When Sc4Ni2RhZn (R-3m) is calculated with r2SCAN meta-GGA, the permittivity at 633 nm (ε1) is -1.2 and the permittivity at 633 nm (ε2) is 8.6.
We ran r2SCAN+rVV10 shifted to the HSE06 gap on C20H16N4O16Pr2 (P-1, triclinic) (remark: 4f levels left out) and found that its onset of direct absorption at 1 per μm is 4.40 eV, its theoretical onset above band gap is 0.02 eV, its onset of direct absorption at 10 per μm is 4.47 eV, its direct absorption at 589 nm is 0.00 per μm and its efficiency of an ideal solar cell 0.5 μm thick by direct absorption is 0.0 %.